DFT results

formula, symmetry, case, functional, remark, result
bare monoclinic HfO2(001), -, "Cl atom (bonded to Si, and to 2 Hf of the surface; one of 2 alike) of intact adsorbed SiCl4, coverage 0.95 per nm²", r2SCAN on r2SCAN+rVV10 geometries, "the surface is metastable, as it has a lower form; at best metastable, as a reacted form is lower", "Bader charge of Cl (ground state) -0.71 e; Bader charge of Cl (with the core hole, counting its charge) -0.02 e; adsorbate's gain of Bader electrons with the core hole (which overstates the charge transfer) 0.22; range of the initial-state Cl 2p3/2 shifts over the like atoms (highest less lowest) 0.26 eV"
(001)-oriented anatase TiO2 after surface hydroxylation (4.7 × 10¹⁴ terminal OH groups/cm²), -, "Cl atom (bonded to Zr) of intact adsorbed ZrCl4, at a coverage of 0.78/nm²", r2SCAN on r2SCAN+rVV10 geometries, the real surface's full reconstruction is left out, "Bader charge of Cl (ground state) -0.61 e; Bader charge of Cl (with the core hole, counting its charge) 0.08 e; adsorbate's gain of Bader electrons with the core hole (which overstates the charge transfer) 0.30"
"(2×1)-reconstructed Ge(100) surface with one Ge–OH and one Ge–H per dimer, all Ge–OH on the same side of the row", -, "Cl atom (in Cl3Zr; bonded to Zr; one of 3 alike) of the adsorbed product of the step O-H* + ZrCl4 → O-ZrCl3* + HCl, at a coverage of 0.78/nm²", r2SCAN on r2SCAN+rVV10 geometries, the product may have lower forms, "Bader charge of Cl (ground state) -0.69 e; Bader charge of Cl (with the core hole, counting its charge) 0.01 e; adsorbate's gain of Bader electrons with the core hole (which overstates the charge transfer) 0.17; range of the initial-state Cl 2p3/2 shifts over the like atoms (highest less lowest) 0.16 eV"
alpha-Al2O3, R-3c, "Cl on O's site next to F on O's site, charge -2, atom: Cl with 4 Al at 2.19 to 2.48 Å, 1 F at 2.34 Å and 5 O at 2.69 to 2.71 Å, part of the defect", DFT (r2SCAN), leaves out electrons in basins with no nucleus, Bader charge of Cl (ground state) -0.92 e
Si0.5Ge0.5(100)-(2×1):Cl with one Cl per dimer atom, -, "surface Cl atom (bonded to Ga of the adsorbate; 0.6 Å below the adsorbate-free surface's top heavy atom) beside reacted GaEt3 (split into C4H10ClGa (with Cl from the slab, on Cl) and C2H5 (on Ge)), at a coverage of 0.82/nm²", r2SCAN on r2SCAN+rVV10 geometries, one random arrangement of the alloy; other products may be lower, "Bader charge of Cl (ground state) -0.67 e; Bader charge of Cl (with the core hole, counting its charge) 0.00 e"
"(0001)-oriented wurtzite-phase ZnO, surface-hydroxylated to 5.6 bridging OH groups/nm²", -, "Cl atom (in ClF2; bonded to 2 F, and to O of the surface) of reacted ClF3 (split into ClF2 (on O and Zn) and F (on Zn)), at a coverage of 0.92/nm²", r2SCAN on r2SCAN+rVV10 geometries, "the slab has an unscreened polarization field; other products may be lower; less sure, as electrons probably drifted into a level that the hole pulls down", "Bader charge of Cl (with the core hole, counting its charge) 0.99 e; adsorbate's gain of Bader electrons with the core hole (which overstates the charge transfer) 1.01"
bare Mo(110), -, "Cl atom (bonded to Si, and to Mo of the surface; one of 2 alike) of intact adsorbed SiCl2, coverage 0.89 per nm²", r2SCAN on r2SCAN+rVV10 geometries, "at best metastable, as a reacted form is lower", "Bader charge of Cl (ground state) -0.72 e; Bader charge of Cl (with the core hole, counting its charge) -0.12 e; adsorbate's gain of Bader electrons with the core hole (which overstates the charge transfer) 0.66; range of the initial-state Cl 2p3/2 shifts over the like atoms (highest less lowest) 0.29 eV"
bare Pd(111) surface, -, "Cl atom (in ClSi; bonded to Si) of reacted Si2Cl6 (split into Cl3Si (on Pd), 2 × Cl (on Pd) and ClSi (on Pd)), at a coverage of 0.95/nm²", r2SCAN on r2SCAN+rVV10 geometries, other products may be lower, "Bader charge of Cl (ground state) -0.71 e; Bader charge of Cl (with the core hole, counting its charge) -0.05 e; adsorbate's gain of Bader electrons with the core hole (which overstates the charge transfer) 0.98"
Ti2AlC, P63/mmc, "Cl migration by the interstitial mechanism, at the highest saddle for diffusion within the (001) plane, Cl next to 3 Al and 3 Ti and 1 C, host Al displaced off the lattice sites", DFT (r2SCAN), -, Bader charge of Cl -1.26 e; Bader volume of Cl 20.0 Å³
bare Rh(111) surface, -, "Cl atom (in Cl3MoO; bonded to Mo, and to Rh of the surface; one of 2 alike) of the adsorbed product of the step MoOCl4 → MoOCl3* + Cl*, at a coverage of 1.01/nm²", r2SCAN on r2SCAN+rVV10 geometries, the product may have lower forms, "Bader charge of Cl (ground state) -0.51 e; Bader charge of Cl (with the core hole, counting its charge) -0.01 e; adsorbate's gain of Bader electrons with the core hole (which overstates the charge transfer) 0.72; range of the initial-state Cl 2p3/2 shifts over the like atoms (highest less lowest) 0.16 eV"
NbB2, P6/mmm, "chlorine interstitial migration, rate-limiting transition state for 3D diffusion, Cl with 2 B and 2 Nb neighbors", DFT (r2SCAN), "the real crystal is probably full of vacancies, unlike this ideal one", Bader charge of Cl -1.10 e; Bader volume of Cl 12.4 Å³
an extra Cl atom in amorphous W2C, -, "in one cell, at the most stable site, with nearby atoms W 2.38, W 2.44, W 2.47, W 2.82, W 3.04, W 3.04 Å away", DFT (r2SCAN), "a most stable site has a host atom moved to another place, and a lower one may have been missed; a learned potential made the glass", Bader charge of Cl -0.69 e; rough partial volume of Cl 17.1 Å³; largest displacement of a host atom (one of W) 2.31 Å
CdTe, -, "chlorine replacing tellurium neighboring sodium replacing cadmium, charge 0, atom: Cl with 1 Na at 2.69 Å and 3 Cd at 2.86 to 2.88 Å, part of the defect", DFT (r2SCAN), -, Bader charge of Cl (ground state) -0.74 e